When V_O in a-InGaZnO₄ (cooling rate 3 K/ps) (mean over O sites bonded to 2 In + 1 Ga) is calculated with r2SCAN (remark: a learned potential made the glass; not checked against measurements), the relative energy with respect to the average oxygen site, charge +2 is -0.09 eV.